Within DFT-r2SCAN, an O atom (bonded to 2 Ga and 1 Zn; 2.49 Å from the defect) at an O vacancy (charge +2; the missing O was bonded to 2 Ga and 2 Zn; nearest metals Zn at 2.1 Å, Ga at 2.3 Å, Ga at 2.4 Å, Zn at 2.4 Å and Ga at 2.9 Å) in InGaZnO4 in a low-density amorphous state at 5.53 g/cm³ (remark: such values missed their lab check; a learned potential made the glass) is found to have a ¹⁷O quadrupolar coupling constant C_Q of 5.80 MHz and a quadrupole asymmetry parameter η of 0.38.
An O atom (bonded to 1 In, 1 Ga and 1 Zn; 3.16 Å from the defect) at interstitial H (charge -1; as a hydroxyl; nearest metals Ga at 2.5 Å, Ga at 2.6 Å, Zn at 2.6 Å, In at 2.8 Å and Ga at 2.8 Å) in amorphous In-Ga-Zn oxide (In:Ga:Zn = 1:2:1) was studied in HSE06 on r²SCAN geometries (remark: such values missed their lab check; a learned potential made the glass; it may ionize in a larger cell; metals trap two of the electrons, and in HSE06 such forms are almost never as stable as charge +1; the sign means little, as η is near 1), where its ¹⁷O quadrupolar coupling constant C_Q equals 4.35 MHz.
An O atom (bonded to 4 In at 2.11 to 2.18 Å) in a-In–Ga–Zn–O with cation ratio In:Ga:Zn = 3:1:1 (defect-free, quenched sample 4) was studied in LAK on r²SCAN geometries (remark: such values missed their lab check; a learned potential made the glass), where its ¹⁷O quadrupolar coupling constant C_Q equals -2.29 MHz.
An O atom (bonded to 2 In and 1 Ga; 3.42 Å from the defect) at interstitial H (charge -1; as a hydroxyl; nearest metals In at 2.6 Å, In at 2.7 Å, Ga at 2.8 Å, In at 2.8 Å and In at 3.0 Å) in a-In-Ga-O (cation ratio In:Ga = 1:1) was studied in DFT-r2SCAN (remark: such values missed their lab check; a learned potential made the glass; the structure isn't a minimum in HSE06; metals trap two of the electrons, and in HSE06 such forms are almost never as stable as charge +1; includes a lasting rearrangement of the glass), where its ¹⁷O quadrupolar coupling constant C_Q equals 5.67 MHz and its quadrupole asymmetry parameter η equals 0.15.
An O atom (bonded to 1 In, 1 Ga and 1 Zn at 1.79 to 2.15 Å) in a-In–Ga–Zn–O with cation ratio In:Ga:Zn = 2:1:1 (defect-free, quenched sample 5) was studied in HSE06 on r²SCAN geometries (remark: such values missed their lab check; a learned potential made the glass), where its ¹⁷O quadrupolar coupling constant C_Q equals 4.59 MHz.
Within LAK on r²SCAN geometries, an O atom (bonded to 1 In, 1 Ga and 2 Zn; 2.59 Å from the defect) at an O vacancy holding one H (charge +1; as H on metal; the missing O was bonded to 1 In and 2 Ga; nearest metals Ga at 1.9 Å, Ga at 1.9 Å, In at 2.7 Å, Zn at 3.4 Å and In at 3.5 Å) in a-In–Ga–Zn–O with cation ratio In:Ga:Zn = 1:3:2 (remark: such values missed their lab check; a learned potential made the glass) is found to have a ¹⁷O quadrupolar coupling constant C_Q of 2.25 MHz.
An O atom (bonded to 2 In, 1 Ga and 1 Zn; 3.15 Å from the defect) at an O vacancy holding one H (charge +1; as H on metal; the missing O was bonded to 3 In; nearest metals In at 2.1 Å, In at 2.2 Å, In at 2.4 Å, In at 3.1 Å and In at 3.2 Å) in amorphous In-Ga-Zn oxide (In:Ga:Zn = 4:2:3) was studied in HSE06 on r²SCAN geometries (remark: such values missed their lab check; a learned potential made the glass; the sign means little, as η is near 1), where its ¹⁷O quadrupolar coupling constant C_Q equals -2.68 MHz.
Within HSE06 on r²SCAN geometries, an O atom (bonded to 3 Ga; 3.78 Å from the defect) at interstitial H (charge -1; as a hydroxyl; nearest metals Zn at 2.5 Å, Zn at 2.5 Å, Zn at 2.6 Å, Zn at 2.8 Å and Zn at 3.0 Å) in amorphous In-Ga-Zn oxide (In:Ga:Zn = 1:3:6) (remark: such values missed their lab check; a learned potential made the glass; it may ionize in a larger cell; metals trap two of the electrons, and in HSE06 such forms are almost never as stable as charge +1) is found to have a ¹⁷O quadrupolar coupling constant C_Q of 5.96 MHz.
Within HSE06 on r²SCAN geometries, an O atom (bonded to 1 In, 1 Ga and 2 Zn; 3.92 Å from the defect) at interstitial H (charge +1; as a hydroxyl; nearest metals Ga at 2.3 Å, Zn at 2.6 Å, Ga at 2.9 Å, In at 3.1 Å and Ga at 3.2 Å) in a-In–Ga–Zn–O with cation ratio In:Ga:Zn = 2:2:1 (remark: such values missed their lab check; a learned potential made the glass; includes a lasting rearrangement of the glass) is found to have a ¹⁷O quadrupolar coupling constant C_Q of 2.08 MHz.
Within LAK on r²SCAN geometries, an O atom (bonded to 4 In; 2.79 Å from the defect) at interstitial H (charge -1; as a hydroxyl; nearest metals In at 2.6 Å, In at 2.7 Å, In at 2.7 Å, In at 2.8 Å and In at 2.9 Å) in a-In–Ga–Zn–O with cation ratio In:Ga:Zn = 10:1:1 (remark: such values missed their lab check; a learned potential made the glass; it may ionize in a larger cell; metals trap two of the electrons, and in HSE06 such forms are almost never as stable as charge +1) is found to have a ¹⁷O quadrupolar coupling constant C_Q of 2.06 MHz.
An O atom (bonded to 1 In and 3 Zn at 1.95 to 2.25 Å) in a-In-Zn-O (cation ratio In:Zn = 1:3) (defect-free, quenched sample 2) was studied in r²SCAN with semicore states (remark: such values missed their lab check; a learned potential made the glass), where its ¹⁷O quadrupolar coupling constant C_Q equals -1.28 MHz.
An O atom (bonded to 1 Ga and 2 Zn; 2.97 Å from the defect) (the higher in coupling of 2 such) at an O vacancy holding one H (charge +1; as H on metal; the missing O was bonded to 2 Ga and 2 Zn; nearest metals Zn at 1.8 Å, Zn at 2.0 Å, Ga at 2.5 Å, Zn at 3.0 Å and Ga at 3.0 Å) in a-Ga-Zn-O (cation ratio Ga:Zn = 1:1) was studied in LAK on r²SCAN geometries (remark: such values missed their lab check; a learned potential made the glass), where its ¹⁷O quadrupolar coupling constant C_Q equals 5.21 MHz.
Within DFT-r2SCAN, an O atom (bonded to 1 In, 1 Ga and 2 Zn; 3.76 Å from the defect) at interstitial H (charge +1; as a hydroxyl; nearest metals Zn at 2.3 Å, Zn at 2.3 Å, In at 2.6 Å, In at 2.9 Å and In at 3.0 Å) in a-In–Ga–Zn–O with cation ratio In:Ga:Zn = 3:1:2 (remark: such values missed their lab check; a learned potential made the glass) is found to have a ¹⁷O quadrupolar coupling constant C_Q of 3.75 MHz and a quadrupole asymmetry parameter η of 0.67.
An O atom (bonded to 4 In; 3.94 Å from the defect) at an O vacancy holding two H (charge 0; as two H on metals; the missing O was bonded to 2 In, 1 Ga and 1 Zn; nearest metals Zn at 1.9 Å, Ga at 2.1 Å, In at 2.5 Å, In at 3.1 Å and In at 3.6 Å) in a-In–Ga–Zn–O with cation ratio In:Ga:Zn = 3:2:1 was studied in DFT-r2SCAN (remark: such values missed their lab check; a learned potential made the glass), where its ¹⁷O quadrupolar coupling constant C_Q equals -2.21 MHz and its quadrupole asymmetry parameter η equals 0.57.
Within LAK on r²SCAN geometries, an O atom (bonded to 1 In, 1 Ga and 1 Zn; 3.62 Å from the defect) at an O vacancy holding one H (charge -1; as H on metal; the missing O was bonded to 2 Ga and 1 Zn; nearest metals In at 1.8 Å, Zn at 2.1 Å, Ga at 2.7 Å, In at 3.0 Å and Ga at 3.1 Å) in amorphous In-Ga-Zn oxide (In:Ga:Zn = 1:1:2) (remark: such values missed their lab check; a learned potential made the glass; it may ionize in a larger cell; metals trap two of the electrons, and in HSE06 such forms are almost never as stable as charge +1) is found to have a ¹⁷O quadrupolar coupling constant C_Q of 4.37 MHz.